First-principles data

## copper (Fm-3m), substitutional-interstitial Ni-N pair (Ni on the Cu site), supercell of 108 sites, pair distance 1.80 Å, 4 shared host neighbours, N with 5 neighbouring Cu
r²SCAN results
V<sub>rel</sub>(pair) − ΣV_rel(isolated defects): -0.3 Å3
maximum host-atom displacement: 0.13 Å
partial charge on nickel from Bader analysis: 0.15 e
minimum Ni-Cu distance: 2.48 Å
Ni off-site displacement: 0.10 Å
partial charge on nitrogen from Bader analysis: -1.17 e